crystal & symmetry & functional & mean Bader charge on thorium atoms [e] & mean Bader charge on osmium atoms [e] \\
\hline
ThOs2 & Fd-3m & r²SCAN & 1.63 & -0.82 \\